Simulation summary

| formula | symmetry | theory | lowest q = 0 optical phonon frequency ν_opt (minus sign if imaginary) [cm⁻¹] |
|---|---|---|---|
| HfRu3Si4 | Pm | PET-OMat-S (machine-learned potential) | 74.92 |